Computed values

Sc2InHf2N5 in C2/m, No. 12, neutral v_N center (next to 3 Hf and 3 In), 30-atom cell, chemical potentials of the pure elements by HSE06 (remark: doubtful: it includes the strain energy of another functional's geometry) → E_f 2.16 eV
Y2RuNi3Ga4 in P-4m2, neutral Ga vacancy (site 1 of 3), 30-atom cell, from the pure elements by optB88-vdW (remark: doubtful: it includes the strain energy of another functional's geometry) → E_f 0.78 eV
HfZrCu2Sn4 in P4mm, No. 99, neutral v_Zr center, 32-atom cell, chemical potentials of the pure elements by r²SCAN → E_f 2.55 eV
CoNiInSb in Pmma, neutral Co-on-In antisite, 32-atom cell, from the pure elements by r²SCAN (remark: doubtful: it includes the strain energy of another functional's geometry) → E_f 1.25 eV
Sc5In3N8 in P2/m, No. 10, neutral v_N center (site 2 of 4), 32-atom cell, chemical potentials of the pure elements by r²SCAN → E_f 3.04 eV
ScV2Ga4 in I4/mmm, No. 139, neutral vanadium on the Sc site, 28-atom cell, chemical potentials of the pure elements by PBEsol → E_f 1.93 eV
Au2Ag2SnBi in I4mm, neutral Bi vacancy, 30-atom cell, from the pure elements by MACE-MPA-0 (machine-learned potential) → E_f 0.99 eV
ZnGaSnSb3 in Imm2, No. 44, neutral v_Sb center (next to 2 Sn and 2 Zn), 30-atom cell, chemical potentials of the pure elements by MS-B86bl (remark: doubtful: it includes the strain energy of another functional's geometry) → E_f 1.00 eV
Nb5BGe3 in P6_3/mcm, No. 193, neutral v_Nb center (17-fold site), 36-atom cell, chemical potentials of the pure elements by PBEsol → E_f 2.91 eV
Cd2HgS2Te in Imm2, No. 44, neutral S_Te center, 30-atom cell, chemical potentials of the pure elements by r²SCAN → E_f -0.29 eV
Sr3Lu4O9 in R3, No. 146, neutral v_Lu center (site 4 of 4), 32-atom cell, chemical potentials of the pure elements by HSE06 (remark: doubtful: it includes the strain energy of another functional's geometry) → E_f 14.02 eV
Cr2PdTe6, neutral v_Cr center in a sheet, 36-atom cell, chemical potentials of the pure elements by HSE06 (remark: doubtful: it includes the strain energy of another functional's geometry) → E_f 2.64 eV